First-principles data

We ran r²SCAN on Sc₂PdAl₆ (P3̄m1) and found that its imaginary part of the dielectric constant due to interband transitions at 0.5 eV is 61, its imaginary part of the dielectric constant due to interband transitions at 0.75 eV is 45, its imaginary part of the dielectric constant due to interband transitions at 1 eV is 41, its imaginary part of the dielectric constant due to interband transitions at 1.25 eV is 39, its imaginary part of the dielectric constant due to interband transitions at 1.5 eV is 29 and its imaginary part of the dielectric constant due to interband transitions at 2 eV is 22.
We ran r²SCAN on MnB₂ (Pmmn) and found that its imaginary part of the dielectric constant due to interband transitions at 3 eV is 18 and its imaginary part of the dielectric constant due to interband transitions at 5 eV is 14.